Simulation summary

When CaZn3S2Se2 in No. 38 is calculated with GGA-PBEsol (remark: without LO-TO splitting), the highest zone-center phonon is 338 cm-1.
When Ti2FeIr2PdAl2 in P-4m2 (+2% biaxial strain in the (001) plane, other dimensions held) is calculated with GGA-PBEsol (remark: without LO-TO splitting), the highest zone-center phonon is 328 cm-1.
When MgCd2Zn2Te5 in No. 160 is calculated with r²SCAN (remark: without LO-TO splitting), the highest zone-center phonon is 275 cm-1.
When SrRhGa in No. 129 (biaxial ε_∥ = +1.5%, (001) plane) is calculated with MACE-MPA-0 (machine-learned potential) (remark: without LO-TO splitting), the highest zone-center phonon is 203 cm-1.
We ran PET-MAD-S 1.6 (machine-learned potential) on In3AlSb4 in No. 160 (remark: without LO-TO splitting) and found that its highest zone-center phonon is 308 cm-1.
When LaAuAs in No. 109 is calculated with GGA-PBEsol (remark: without LO-TO splitting), the highest zone-center phonon is 216 cm-1.
We ran r²SCAN on Sc5GaN6 in P2/m (remark: without LO-TO splitting) and found that its highest zone-center phonon is 677 cm-1.
When Ag6N2O6SeS in No. 146 is calculated with r2SCAN+D3(BJ) (remark: without LO-TO splitting), the highest zone-center phonon is 993 cm-1.
When CuHg2InSe4 in I-4 (+1% biaxial strain in the (001) plane) is calculated with vdW-DF-C09 (remark: without LO-TO splitting), the highest zone-center phonon is 212 cm-1.
We ran r²SCAN on KSiO2H in No. 63 (in the unit cell of KCO2H) (remark: without LO-TO splitting) and found that its highest zone-center phonon is 2409 cm-1.
We ran GGA-PBEsol on Ag2HgSnSSe3 in No. 8 (remark: without LO-TO splitting) and found that its highest zone-center phonon is 304 cm-1.
When scandium phosphate in No. 65 is calculated with GGA-PBEsol (remark: without LO-TO splitting), the highest zone-center phonon is 860 cm-1.
We ran HSE on Ru4C2SSe in P-6m2 (remark: without LO-TO splitting) and found that its highest zone-center phonon is 434 cm-1.
When BaSrS2O6 in No. 148 is calculated with r²SCAN (remark: without LO-TO splitting), the highest zone-center phonon is 964 cm-1.
When Hg5Cu in No. 123 is calculated with HSE (remark: without LO-TO splitting), the highest zone-center phonon is 118 cm-1.
We ran MACE-MPA-0+D3(BJ) (machine-learned potential) on BaPbSO6 in No. 149 (remark: without LO-TO splitting) and found that its highest zone-center phonon is 653 cm-1.